Computed values

Sc2CuSe (Cmcm); r²SCAN; shear modulus: 46 GPa; Young's modulus: 118 GPa
Hf₂B₃ (Cmcm, No. 63); r²SCAN+rVV10; shear modulus: 217 GPa; Young's modulus: 497 GPa
WCaO₄ (P2/c, No. 13); r²SCAN+U; shear modulus: 37 GPa; Young's modulus: 97 GPa; vs experiment: WCaO4 (I41/a): Young's modulus 96 GPa; WCaO4 (tetragonal, I41/a): shear modulus 37.18 GPa (295 K, Hill average of measured adiabatic single-crystal elastic constants)
Ag₂SbTe₃ (Immm, No. 71); r²SCAN+rVV10; shear modulus: 23 GPa; Young's modulus: 62 GPa
AlNbTi₂B₈ (P6/mmm, No. 191); r²SCAN; shear modulus: 193 GPa; Young's modulus: 459 GPa
LaGeBi (Cmcm, No. 63); r²SCAN+rVV10; shear modulus: 41 GPa; Young's modulus: 101 GPa
Tl3WO7 (Cmcm); r²SCAN; shear modulus: 56 GPa; Young's modulus: 145 GPa
Ni₃TeSe (R3, No. 146); r²SCAN+rVV10; shear modulus: 50 GPa; Young's modulus: 130 GPa
Na6CdCl8 (Fm-3m); r²SCAN+rVV10; shear modulus: 15 GPa; Young's modulus: 38 GPa
Al₃Zr₅C (P6₃/mcm, No. 193); PBEsol; shear modulus: 68 GPa; Young's modulus: 169 GPa
IrU₂ (C2/m, No. 12); r²SCAN; shear modulus: 45 GPa; Young's modulus: 122 GPa
Pt₃Sb₄Te₂ (P31m, No. 157); r²SCAN+rVV10; shear modulus: 24 GPa; Young's modulus: 63 GPa
Ti4NiSb2 (I4/mcm); r²SCAN; shear modulus: 60 GPa; Young's modulus: 149 GPa
Cr3Si-type PtNb₃; r²SCAN; shear modulus: 87 GPa; Young's modulus: 231 GPa
Cu₃ErSe₃ (R3̄, No. 148), spin polarisation off; r²SCAN; shear modulus: 28 GPa; Young's modulus: 74 GPa
TaBe (Cmcm); r²SCAN; shear modulus: 101 GPa; Young's modulus: 259 GPa
Pt₃Cu₃S₈ (R3̄m, No. 166); r²SCAN; shear modulus: 27 GPa; Young's modulus: 71 GPa
CsCl-type MoTa; r²SCAN+rVV10; shear modulus: 84 GPa; Young's modulus: 226 GPa
CdVO3 (Pnma); r²SCAN; shear modulus: 34 GPa; Young's modulus: 92 GPa
double perovskite IrZnLa₂O₆; r²SCAN; shear modulus: 50 GPa; Young's modulus: 136 GPa
ReLi₅N₄ (Pmmn, No. 59); r²SCAN+rVV10; shear modulus: 50 GPa; Young's modulus: 124 GPa
Ti₈C₄N (R3̄m, No. 166); r²SCAN; shear modulus: 120 GPa; Young's modulus: 295 GPa
Rh₅V₂Si (Pbam, No. 55); r²SCAN; shear modulus: 98 GPa; Young's modulus: 259 GPa
Ba₄NaSb₃O₁₂ (Im3̄m, No. 229); r²SCAN; shear modulus: 79 GPa; Young's modulus: 194 GPa
normal spinel Mg2SnO4 (Fd-3m); r²SCAN; shear modulus: 73 GPa; Young's modulus: 190 GPa
Mo₉Se₁₁ (P6₃/m, No. 176); r²SCAN; shear modulus: 16 GPa; Young's modulus: 43 GPa
IrCeSi (P2₁3, No. 198); r²SCAN; shear modulus: 18 GPa; Young's modulus: 51 GPa
InAsTe₂ (R3m, No. 160); r²SCAN+rVV10; shear modulus: 18 GPa; Young's modulus: 44 GPa
Nb₆InTe₃Se₅ (P6̄, No. 174); r²SCAN+rVV10; shear modulus: 51 GPa; Young's modulus: 127 GPa
Fe₄Nb₄Si₇ (I4/mmm, No. 139); r²SCAN; shear modulus: 128 GPa; Young's modulus: 315 GPa
NbScGe (P4/nmm, No. 129); r²SCAN; shear modulus: 45 GPa; Young's modulus: 120 GPa
Mo2Cr (Cmcm); r²SCAN; shear modulus: 118 GPa; Young's modulus: 299 GPa